Computed values

formula  symmetry  method  ΔE for the lowest-energy site swap of two unlike atoms [eV]
Ga3 Re1  Pnma  DFT (r2SCAN)  2.16
Al2 C3 Th2  C2/m  DFT (r2SCAN)  4.85
Ga1 Ru2 V1  Cmcm  DFT (PBE)  0.26